DFT results

[r²SCAN+rVV10] hydroxylated anatase TiO2(001), with 4.7 terminal OH per nm², reaction OH* + MeOH → OMe* + H2O (surface group's replacement), 1.28 nm² cell: zero-point correction to E_a from the adsorbed state = -0.10 eV, ΔZPE of the transition state relative to the separated reactants = -0.03 eV, zero-point energy correction to the adsorption energy before reaction = 0.07 eV, zero-point correction to ΔE_rxn, from the separated reactants to the separated products = -0.04 eV